DFT results

CoAl₃ (space group Pm3̄m, no. 221), -1.5% uniaxial strain along [111] / PBE / V/N: 13.6 Å^3/atom
ordered Ga₀.₂Al₀.₈Sb (space group R3m, no. 160) / PBEsol / V/N: 29.1 Å^3/atom